Computed values

Crystal & Space group & System & measured & Method & Remark & Result \\
\hline
As2S1.5Se1.5 & P21/c & random alloy & undoped As2S1.5Se1.5 (amorphous): optical gap = 2.0 eV & hybrid DFT (HSE06) & - & calculated E$_{g}$ (with SOC) 2.27 eV; calculated minimum direct band gap 2.61 eV; calculated bandgap bowing coefficient b 0.36 eV \\
AgPdRhO$_{4}$ & Imma & (001) surface plane, outermost layer 2 O, subsurface 2 Rh, from the bulk band edges & - & DFT (r2SCAN) & - & valence band maximum below the vacuum level 5.2 eV \\
AlTaO4 & I41md & Fe on Ta's site & - & hybrid DFT (HSE06) & - & (0/-) charge transition level above the VBM 0.60 eV; (0/-) charge transition level below the CBM 3.68 eV; (-/2-) charge transition level above the VBM 1.09 eV; (-/2-) charge transition level below the CBM 3.18 eV; (2-/3-) charge transition level above the VBM 3.95 eV; (2-/3-) charge transition level below the CBM 0.33 eV \\
YPdSn & Pnma & (101) surface, ending in Y over YPdSn & - & DFT (r2SCAN) & - & Δz of surface Y (positive away from the slab center) -0.20 Å \\
LaAg(SeO4)2 & P-1 & (001) surface, ending in O over O and O, from the bulk band edges & - & DFT (r2SCAN) & - & valence band maximum below the vacuum level 7.3 eV \\
delafossite CuInO$_{2}$ & - & (01$\bar{1}$2) surface plane, outermost layer O, subsurface CuIn & - & DFT (r2SCAN) & - & E$_{surf}$ 0.8 J m-2 \\
Pt$_{5}$Ga$_{3}$ & Cmmm & (110) surface plane, outermost layer a half layer of Ga, subsurface Pt and, on the other side, outermost layer a half layer of Ga, subsurface 2 Pt & - & DFT (r2SCAN) & - & average surface energy of the two slab faces 1.21 J m-2; mean direction-averaged surface stress (tensile positive) 1.7 N/m \\
SrSeO$_{3}$ & P2$_{1}$/c & Y substituting for Sr (Y$_\text{Sr}$), optimal growth conditions for forming the defect & - & r²SCAN+rVV10 with HSE06 band edges & - & defect formation energy at the valence band maximum (q = +1) -1.44 eV; defect formation energy at the valence band maximum (q = 0) 2.56 eV; defect formation energy at the valence band maximum (q = -1) 5.70 eV \\
BaCuAl & P4/nmm & - & - & r²SCAN+rVV10 & - & closest Cu–Al contact distance 2.47 Å; closest Ba–Cu contact distance 3.38 Å \\
Cu$_{3}$GaAl$_{2}$Se$_{6}$ & C2 & (001) surface plane, outermost layer CuGaSe$_{2}$, subsurface CuAlSe$_{2}$ and CuAlSe$_{2}$, from the bulk band edges & - & DFT (r2SCAN) & - & valence band maximum below the vacuum level 5.2 eV \\
tetragonal CdP$_{2}$ & - & (001) surface plane, outermost layer Cd, subsurface P & - & DFT (r2SCAN) & - & E$_{surf}$ 0.5 J m-2 \\
C$_{17}$H$_{17}$O$_{5}$P & P2$_{1}$ & - & - & r²SCAN+rVV10 & - & volume per atom 9 Å^3/atom \\
PuI$_{2}$ & P6$_{3}$mc & - & - & r²SCAN+rVV10 & - & closest Pu–I contact distance 3.16 Å \\
Bi$_{2}$S$_{2.688}$Se$_{0.312}$ & Pnma & random substitutional alloy & - & hybrid DFT (HSE06) & - & calculated VBM–CBM gap 1.9 eV \\
CuGaSe$_{0.208}$S$_{1.792}$ & I$\bar{4}$2d & random substitutional alloy & - & DFT (r2SCAN) & - & volume per atom 19 Å^3/atom \\
Zr$_{4}$Ni$_{2}$H$_{9}$ & P$\bar{1}$ & neutral Zr vacancy (V$_\text{Zr}$), 2i site at (0.25, 0.4, 0.58), Zr-rich conditions & - & DFT (r2SCAN) & - & formation energy before geometry optimization 3.47 eV; net moment change 0.0 Bohr magnetons \\
bixbyite In$_{2}$O$_{3}$ & Ia$\bar{3}$ & interstitial N (N$_\text{i}$) diffusion, 3+ charge state & - & hybrid DFT (HSE06) & - & migration barrier for 3D diffusion 1.04 eV \\
BaPtGa & P2$_{1}$3 & (100) surface plane, outermost layer Pt, subsurface BaGa & - & DFT (r2SCAN) & - & isotropic part of the surface stress tensor (positive for tension) -0.4 N/m \\
MgHg$_{2}$Se$_{3}$ & Imm2 & (132) surface plane, outermost layer MgHg$_{2}$Se$_{3}$, subsurface MgHg$_{2}$Se$_{3}$, from the bulk band edges & - & r²SCAN+rVV10 & - & CBM depth below vacuum 5.3 eV \\
orthorhombic LaS$_{2}$ & - & F substituting for S (F$_\text{S}$), Wyckoff position 4c at (0.1, 0.25, 0.66) & - & DD-RSH-CAM & - & (+/-) charge transition level above the VBM 1.14 eV; (+/-) charge transition level below the CBM 0.28 eV \\
γ-In$_{2}$Se$_{3}$ & - & interstitial Se (Se$_\text{i}$) diffusion, path: the easiest & - & r²SCAN+rVV10 on a learned potential's paths & - & migration barrier 0.33 eV \\
Ag5SbS4 & Cmc21 & Sn on Sb's site, in the growth that favours it most & - & r²SCAN with HSE06 band edges & further charges may be stable & E$_{form}$ (E$_{F}$ at midgap) 0.51 eV \\
CaAl2Si2-type BaMg$_{2}$As$_{2}$ & - & antisite Ba on the Mg sublattice (Ba$_\text{Mg}$), optimal growth conditions for forming the defect & - & r²SCAN+rVV10 with HSE06 band edges & - & defect formation energy at the valence band maximum (q = +1) 1.96 eV; defect formation energy at the valence band maximum (q = 0) 1.70 eV \\
YPd$_{5}$Al$_{2}$ & I4/mmm & (103) surface plane, outermost layer Al, subsurface Pd & - & DFT (r2SCAN) & - & electron work function 3.8 eV \\
BaPdF$_{4}$ & I4/mcm & (112) surface plane, outermost layer F, subsurface 2 F & - & DFT (r2SCAN) & - & occupied surface-state level above the bulk VBM 0.52 eV; isotropic part of the surface stress tensor (positive for tension) 0.0 N/m \\
Na$_{3}$SiSe$_{4}$ & P2$_{1}$/c & O substituting for Se (O$_\text{Se}$), site 4e, (x, y, z) = (0.34, 0.23, 0.44), μ limit with the lowest defect E$_{form}$ & - & r²SCAN+rVV10 with HSE06 band edges & further charges may be stable & E$_{form}$ (E$_{F}$ at midgap) 1.39 eV \\
Rb2Pt3US6 & Fmmm & (010) surface, ending in half a plane of Rb over Rb, from the bulk band edges & - & DFT (r2SCAN) & - & valence band maximum below the vacuum level 2.8 eV \\
ZnBe$_{3}$Se$_{4}$ & P$\bar{4}$3m & antisite Zn on the Be sublattice (Zn$_\text{Be}$), optimal growth conditions for forming the defect & - & r²SCAN with HSE06 band edges & - & E$_{form}$ (E$_{F}$ at midgap) 0.08 eV \\
EuPt$_{4}$In & F$\bar{4}$3m & (100) surface plane, outermost layer a half layer of In, subsurface 2 Pt & - & DFT (r2SCAN) & - & isotropic part of the surface stress tensor (positive for tension) 1.3 N/m \\
monoclinic HfO$_{2}$ & - & pair made of W substituting for Hf and Zr substituting for Hf (W$_\text{Hf}$–Zr$_\text{Hf}$) & - & DFT (r2SCAN) & some electrons of W_Hf–Zr_Hf(-3) may be the host's own & metastable (2-/3-) charge transition level above the VBM 4.31 eV \\
Ag$_{2}$TeS$_{3}$ & Cc & (010) surface plane, outermost layer S, subsurface Ag & - & DFT (r2SCAN) & - & isotropic part of the surface stress tensor (positive for tension) -0.2 N/m \\
L12 HfRh$_{3}$ & - & (110) surface plane, outermost layer a half layer of Rh, subsurface HfRh & - & DFT (r2SCAN) & - & isotropic part of the surface stress tensor (positive for tension) 1.9 N/m \\